Simulation summary

Q: What does transition-state theory on r2SCAN+rVV10 give for the reaction [C4H10N]* + Hf(NMe2)4 → NMe2* + [C4H10N]Hf(NMe2)3 (Hf(NMe2)4 = tetrakis(dimethylamido)hafnium) at a full inhibitor layer of butylamine (bound by BuNH2 → C4H10N* + ½ H2; 6.1 per nm²) on clean W(110) surface (1.48 nm² slab cell, gas phase at 10 Pa) (remark: not checked against measurements; an inhibitor lifts off the surface, over an unknown barrier; from a constrained structure, not a true saddle; with estimated vibrations)?
A: The log10 of the prefactor of the reaction from the adsorbed state in s⁻¹ at 250 °C is 8.5 and the lg(k/s⁻¹) for the reaction starting from the adsorbed state, 250 °C is -62.8.

Task: estimate the transition-state theory on r2SCAN+rVV10 result for the reaction O-[C2H6ClSi]* + Hf(NMe2)4 → O-Hf(NMe2)3* + [C2H6ClSi]NMe2 (Hf(NMe2)4 = tetrakis(dimethylamido)hafnium) at a full inhibitor layer of dichlorodimethylsilane (bound by SiMe2Cl2 + H* → SiC2H6Cl* + HCl; 2.8 per nm²), less one molecule per cell, on OH-terminated amorphous SiO2 (4.1 OH nm⁻²) (1.45 nm² slab cell, gas phase at 10 Pa) (remark: not checked against measurements; from a constrained structure, not a true saddle; one patch of a glass that a learned potential made; the slab has a lower form; the true top may be higher; with estimated vibrations).
Answer: log10 of the prefactor of the reaction from the adsorbed state in s⁻¹ at 250 °C 9.9 and lg(k/s⁻¹) for the reaction starting from the adsorbed state, 250 °C 2.6

Q: What does transition-state theory on r2SCAN+rVV10 give for the reaction RuO4 → RuO4* (between the inhibitors) at a full inhibitor layer of CF3COOH (bound by CF3COOH → C2O2F3* + ½ H2; 6.3 per nm²), less one molecule per cell, on clean Ru(0001) surface (1.57 nm² slab cell, gas phase at 10 Pa) (remark: not checked against measurements; from a constrained structure, not a true saddle; the inhibitors move aside, over an unknown barrier; the top may be a constrained point on the way into the layer; with estimated vibrations)?
A: The log10 of the prefactor of the reaction from the adsorbed state in s⁻¹ at 250 °C is 12.1 and the lg(k/s⁻¹) for the reaction starting from the adsorbed state, 250 °C is 5.2.